Simulation summary

compound, symmetry, case, method, remark, vacuum work function [eV], experiment
orthorhombic ReTaS₂Te₂, Imm2, "(110) surface plane, 15.3 Å thick", DFT (r2SCAN), -, 4.75, -
cubic Ga₂Au, Fm-3m, "(110) surface plane, 4.4 Å thick", DFT-PBE, -, 4.32, -
GeSSe, -, "ultrathin sheet, biaxially strained in-plane by -1%", DFT-PBEsol, doubtful, 5.84, -
IrPtSi2, P21/m, "(010) surface, 7.1 Å film", PW91, -, 4.73, -
orthorhombic AlCuH₄, Cmmm, "(100) surface plane, 11.8 Å thick", DFT-PBE, -, 4.20, -
rutile vanadium(IV) oxide, -, "(001) surface plane, 4.2 Å thick", DFT-PBEsol, -, 4.78, VO2 (P21/c): work function 4.81 eV
tantalum disulphide, -, ultrathin sheet, DFT-PBEsol, -, 5.94, -
rhombohedral Sn₂Mg₂As₃, R3m, "(11-20) surface plane, 6.1 Å thick", DFT (r2SCAN), -, 4.39, -
Au3In2Bi, C2/m, "(010) surface, 8.1 Å film", DFT-PBE, -, 4.14, -
CrFe2, -, "(10-10) film, about 10 Å thick ({211} on the underlying cubic axes), with Ru for the outermost Fe", DFT-PBE, doubtful, 4.38, -
tetragonal HfTi₂CN₂, I4/mmm, "(110) surface plane, 6.6 Å thick", DFT-PBEsol, -, 3.07, -
rhombohedral CoRh, R-3m, "(11-20) surface plane, 6.6 Å thick", DFT-PBE, -, 4.44, -
TaNbN2, Imm2, "(100) surface, 4.4 Å film", DFT-PBE, -, 3.56, -
zirconium(IV) carbide, -, "(001)-oriented film, t ≈ 9 Å, outermost Zr atoms replaced with Hf", revPBE, -, 3.70, -
modified-fluorite ruthenia, -, "(110) surface plane, 5.1 Å thick", DFT (r2SCAN), -, 4.89, "RuO2 (tetragonal, P42/mnm): work function 5.2 eV"
orthorhombic CuCoFe₂, Pmmm, "(110) surface plane, 4.2 Å thick", DFT-PBE, -, 4.74, -